Calculated properties

According to HSE06, RhCu2In [P4/mmm] (+2.4% uniaxial strain along [001]) has a near-Fermi-level density of states (DOS, window half-width ≈ 0.2 eV) of 0.182 states/eV per atom, a Fermi-surface average of v_F of 8.085 10⁵ m/s, a ΔE vs. the undeformed cell of 3.334 meV atom⁻¹ and a σ_uniaxial (tensile > 0) of 3.369 GPa.

According to N12, BiPSe2I2 [Pm, monoclinic] has an electron effective mass m* of 0.24 m₀.

At the MACE-MPA-0+D3(BJ) (machine-learned potential) level, scheelite-type LaAsO4 shows a mean atomic volume of 13.4 A^3/atom.

According to BEEF-vdW, YIn2Te2S2 [Cm] (on the lattice of ScIn2Te2S2) has a near-Fermi-level density of states (DOS, window half-width ≈ 0.2 eV) of 0.323 states/eV per atom.

At the r2SCAN level, Sr2PbO4 [I4/mmm, tetragonal] (remark: without LO-TO splitting) shows a highest phonon wavenumber at q = 0 (without LO–TO splitting) of 641 cm⁻¹.

According to LDA, MgMnC2O6 [R-3, rhombohedral] (-1% biaxial strain in the (10-10) plane) has a highest spin moment of any atom of 4.812 μB.

According to HSE06, Cd2Zn3O5 [Cm, monoclinic] (-2.4% uniaxial strain along [100]) has an a-axis lattice constant of 10.97 Å, a b lattice parameter of 3.352 Å, a lattice constant c of 8.267 Å, a mass density of 6.222 g/cc, a ⟨d_NN⟩ of 2.009 Å and a shortest Zn–X distance (X in the first shell) of 1.957 Å.

At the LDA level, AsCl2Br [P1, triclinic] shows a lowest optical phonon frequency at Γ (imaginary shown as negative) of 55.79 cm⁻¹.

According to r2SCAN, La4PAsSb2 [P2/m, monoclinic] (-1% uniaxial strain along [001]) has a d_max from As to its first coordination shell of 3.113 Å and an average Poisson strain of 0.294 %.

At the PBEsol level, Al4P3N [R3m, rhombohedral] shows an elastic modulus C13 of 56.97 GPa, an elastic modulus C33 of 212.6 GPa, an elastic modulus C44 of 40.59 GPa, a Poisson's ratio (Voigt–Reuss–Hill average) of 0.303, an empirically predicted hardness H_V of 6.665 GPa and a longitudinal sound velocity v_l (polycrystalline) of 7.893 km/s.

According to r2SCAN, SrMg5Sb4 [P-3m1, trigonal] (remark: without LO-TO splitting) has a highest phonon wavenumber at q = 0 (without LO–TO splitting) of 257 cm⁻¹.

According to r2SCAN+D3(BJ), CsLi2ScBr6 [R-3, rhombohedral] (remark: doubtful) has a directional harmonic mean hole mass ⟨1/m_h*⟩⁻¹ of 1.104 m₀.

At the HSE12s level, MoCu [Pmma] shows a near-Fermi-level density of states (DOS, window half-width ≈ 0.2 eV) of 0.531 states/eV per atom and a Fermi-surface average of v_F of 5.070 10⁵ m/s.

According to SCAN, BiSbSeTe2 [P2/m, monoclinic] (remark: doubtful: it includes the strain energy of another functional's geometry) has a formation energy from the elements of -0.19 eV per atom.

According to MS0, Pb3Sn2S3Se2 [R3m, rhombohedral] (at 1 GPa) has a mean atomic volume of 26.3 A^3/atom.

According to r2SCAN, NbCo3Al2 [P4/mmm, tetragonal] has an a-axis lattice constant of 2.782 Å, a lattice constant c of 9.404 Å, a mass density of 7.386 g/cc, a ⟨d_NN⟩ of 2.475 Å and an average distance between Nb and its 12 nearest neighbours of 2.712 Å.